First-principles data

Formula	Symmetry	Case	Theory	Work function φ [eV]
intermetallic Y2RuIn3	#194	(10-10) face, thickness t = 10.0 Å	HSE06 hybrid DFT	3.5